Calculated properties

aqueous Ge(GeH₃)₂F–H + F⁻ reaction (Ge–H scission, cluster model of germanium), 1 M etchant, 3 more waters treated explicitly, associative channel by ωB97M-V/SMD//B3LYP-D4 (remark: this method missed its lab check; ωB97M-V's barriers for Ge and SiGe are far above those from measured etch rates) → effective activation Gibbs energy at 25 °C (maximum rise above the lowest preceding minimum, reactants included) 159.4 kJ/mol, log10 of the per-bond transition state theory rate in s⁻¹ at 25 °C in 1 M etchant -15.1, log_10 of the per-bond second-order Eyring rate constant (M⁻¹ s⁻¹) at 25 °C in the dilute limit -15.1
polar orthorhombic (Pca21) ZrO2 with Ti on 6.25% of the cation sites, clamped to the polar phase's (001) plane at +1% biaxial strain, in its own lowest orientation, one quasi-random Zr30Ti2O64 cell by DFT-PBEsol (remark: not checked against measurements) → shortest pseudocubic lattice parameter 5.009 Å, intermediate axis length of the pseudocubic unit cell 5.080 Å, max(apc, bpc, cpc) 5.301 Å